Calculated properties

1. Y3TaO7 (space group Cmcm), under biaxial strain of -2% in the (001) plane: PBE calculated band gap 3.4 eV